a-InGaZnO$_{4}$ obtained at a quenching rate of 3 K ps⁻¹, In atom (bonded to 6 O; 3.91 Å from the defect) at an O vacancy (charge 0; the missing O was bonded to 1 In, 1 Ga and 1 Zn; nearest metals In at 1.7 Å, Zn at 2.0 Å, Ga at 2.1 Å, Zn at 2.8 Å and Ga at 3.1 Å) | DFT-r2SCAN (remark: not checked against measurements; a learned potential made the glass; it may ionize in a larger cell; with the core hole its sign may differ) | initial-state In 1s core-level binding energy shift relative to the In average in the defect-free film 0.05 eV | In 1s binding energy shift in the initial-state approximation, relative to the same atom without the defect -0.03 eV